Computed values

| Compound | Space group | Case | Method | Remark | Result |
|---|---|---|---|---|---|
| MgRhCo2C | P4/mmm | +2.25% biaxial strain in the (001) plane | r2SCAN meta-GGA | - | DOS near E_F (about ±0.2 eV) 0.485 states/eV per atom; spin polarization near the Fermi level -13.38 %; maximum local spin moment 1.383 μB |
| MnFePd2 | #139 | - | r²SCAN-L | not the ground state | DOS near E_F (about ±0.2 eV) 0.762 states/eV per atom; average band velocity magnitude at E_F 3.168 10⁵ m/s; spin polarization near the Fermi level -68.56 %; maximum local spin moment 4.023 μB |
| MgGe2 | #191 | - | r2SCAN meta-GGA | - | DOS near E_F (about ±0.2 eV) 0.377 states/eV per atom; average band velocity magnitude at E_F 11.84 10⁵ m/s; total energy with respect to the R-3m structure 199.6 meV per atom |
| Hf5Mn4Cu | #123 | under uniaxial strain of +2.4% in the [110] direction | HSE06 hybrid DFT | - | DOS near E_F (about ±0.2 eV) 0.365 states/eV per atom; spin polarization near the Fermi level -20.06 %; maximum local spin moment 1.264 μB |
| TiW2Al5 | #123 | under uniaxial strain of -0.5% in the [110] direction | optB88-vdW | - | DOS near E_F (about ±0.2 eV) 0.611 states/eV per atom |
| NaAc2FeSe6 | #225 | - | PBEsol+SOC | - | DOS near E_F (about ±0.2 eV) 0.790 states/eV per atom; maximum local spin moment 1.946 μB; largest absolute orbital contribution to an atom's magnetic moment 0.088 μB |
| Mg3La4Ge | #123 | (110)-plane biaxial strain: +0.5% | HSE06 hybrid DFT | - | DOS near E_F (about ±0.2 eV) 0.657 states/eV per atom |
| TiCo4Ge3 | I4/mmm | - | AM05 | - | DOS near E_F (about ±0.2 eV) 0.959 states/eV per atom; spin polarization near the Fermi level -48.88 %; maximum local spin moment 0.573 μB |